Simulation summary

the gas-phase protolysis Sn(CH3)2Cl2 + HCl → Sn(CH3)Cl3 + CH4 was studied in ωB97X-D3(BJ), where its new Sn–Cl bond length in the first product equals 2.30 angstrom, its MBO of the newly formed Sn–Cl bond in product 1 equals 1.00, its net atomic charge of Sn in the first product by Hirshfeld partitioning equals 0.56 e, its length of the new hydrogen–carbon bond in the second reaction product equals 1.10 angstrom and its H–C Mayer bond order in the second product (new bond) equals 1.00. Within ωB97X-D3(BJ), the formation of Sn(GeH2Cl)Cl from SnCl2 and GeH2 via gas-phase insertion is found to have a length of the reacting Sn–Cl bond in the first reactant of 2.35 angstrom, a Sn-Cl Mayer BO (reacting bond, reactant 1) of 1.01 and a Hirshfeld atomic charge on tin in reactant 1 of 0.49 e.